Computed values

formula & space group & case & method & remark & result \\
\hline
Ru$_{54}$Si$_{36}$N$_{10}$ in the amorphous state & - & static configuration from a melt quench & r2SCAN + Kubo-Greenwood on PBEsol geometries & this method missed its lab check on glasses; quenched so fast that a real film may be bonded otherwise; a learned potential made the glass & residual (temperature-independent) part of the resistivity 253 micro-ohm cm \\
ruthenium monoaluminide & No. 221 & randomly distributed substitutional Ti on Al sites, concentration 24% on the aluminum sublattice, 11.8 per 100 sites overall, frozen ions, orientationally averaged & LDA + Kubo-Greenwood on PBEsol geometries & - & electrical resistivity in the T → 0 limit 35.6 micro-ohm cm; ρ$_{res}$/c (c = defect concentration) 3.0 μΩ cm per % of sites \\
nickel monosilicide & No. 62 & randomly distributed substitutional Cu on Ni sites, concentration 6% on the nickel sublattice, 3.1 per 100 sites overall, frozen ions, orientationally averaged & r2SCAN + Kubo-Greenwood on PBEsol geometries & the extrapolation to zero broadening is over 20% unsure; may be somewhat high, as the method gives the perfect crystal a resistivity too & electrical resistivity in the T → 0 limit 5.8 micro-ohm cm; ρ$_{res}$/c (c = defect concentration) 1.9 μΩ cm per % of sites \\
titanium disilicide & No. 70 & randomly distributed substitutional Zn on Si sites, concentration 18% on the silicon sublattice, 11.9 per 100 sites overall, frozen ions, orientationally averaged & r2SCAN + Kubo-Greenwood on PBEsol geometries & - & electrical resistivity in the T → 0 limit 64.8 micro-ohm cm; ρ$_{res}$/c (c = defect concentration) 5.4 μΩ cm per % of sites \\
W & Im-3m & randomly placed Zn atoms on W sites, 12.0 per 100 lattice sites, atoms at rest, averaged over directions & LDA + Kubo-Greenwood on PBEsol geometries & spin-orbit coupling, which is left out, would probably raise it & electrical resistivity in the T → 0 limit 79.9 micro-ohm cm; ρ$_{res}$/c (c = defect concentration) 6.7 μΩ cm per % of sites \\